First-principles data

* CsBr3 (Pnma), holes: r²SCAN + spin-orbit coupling thermoelectric power (TEP) at 900 K with doping of 1e+18 per cubic centimetre 772 μV K⁻¹, thermoelectric power (TEP) at 900 K with doping of 1e+19 per cubic centimetre 574 μV K⁻¹, thermoelectric power (TEP) at 900 K with doping of 1e+20 per cubic centimetre 375 μV K⁻¹, thermoelectric power (TEP) at 900 K with doping of 1e+21 per cubic centimetre 172 μV K⁻¹
* CuCoPtS4 (Imma), holes: r²SCAN + spin-orbit coupling (remark: The undoped crystal's own electrons and holes change the coefficient by 10 μV/K or more up to 10¹⁹ per cm³ at 600 K and up to 10²⁰ at 900 K, and the second set's often at heavier doping and lower temperature too. Those values, of which some even have their sign reversed, hang on the gap, and on giving electrons and holes the same relaxation time. r2SCAN usually makes a gap too narrow. HSE06 gives these bands a gap of 1.16 eV) thermoelectric power (TEP) at 900 K with doping of 1e+18 per cubic centimetre -284 μV K⁻¹, thermoelectric power (TEP) at 900 K with doping of 1e+19 per cubic centimetre -95 μV K⁻¹, thermoelectric power (TEP) at 900 K with doping of 1e+20 per cubic centimetre 395 μV K⁻¹, thermoelectric power (TEP) at 900 K with doping of 1e+21 per cubic centimetre 239 μV K⁻¹